When Y2MgGeO6 (space group R-3) is calculated with r²SCAN, the electric field gradient V_zz at Ge is 0.38 ×10²¹ V/m², the electric field gradient asymmetry η at the germanium nucleus is 0.00, the Ge NQCC (absolute value) is 1.80 MHz, the highest Ge NQR frequency is 0.300 MHz, the electric field gradient V_zz at O is 4.78 ×10²¹ V/m² and the electric field gradient asymmetry η at the oxygen nucleus is 0.60. When Ca₂MgB₂O₆ (space group R3̄m) is calculated with r²SCAN, the electric field gradient V_zz at O is -5.01 ×10²¹ V/m², the electric field gradient asymmetry η at the oxygen nucleus is 0.74, the O NQCC (absolute value) is 3.10 MHz and the highest O NQR frequency is 0.856 MHz. We ran r²SCAN on orthorhombic barium fluoride and found that its electric field gradient V_zz at Ba is -7.57 ×10²¹ V/m², its electric field gradient asymmetry η at the barium nucleus is 0.78, its Ba NQCC (absolute value) is 43.2 MHz and its highest Ba NQR frequency is 23.7 MHz. We ran r2SCAN+rVV10 on CdO₂Cl₂ (space group C2/m) and found that its electric field gradient V_zz at O is 14.3 ×10²¹ V/m², its electric field gradient asymmetry η at the oxygen nucleus is 0.01, its O NQCC (absolute value) is 8.84 MHz and its highest O NQR frequency is 2.65 MHz.